Simulation summary

Crystal & System & Functional & Remark & BE(Cl 2p3/2) + Φ(adsorbate-free surface) − BE(Cl 2p3/2, Cl bonded to Si in SiCl4 gas) [eV] \\
\hline
clean (0001) surface of ruthenium & Cl atom (in Cl3Si; bonded to Si, and to Ru of the surface; one of 2 alike) of the adsorbed product of the step SiCl4 → SiCl3* + Cl*, coverage 0.99 per nm² & RPBE ΔSCF on r2SCAN+rVV10 geometries & not checked against measurements; the product may have lower forms & -2.55 \\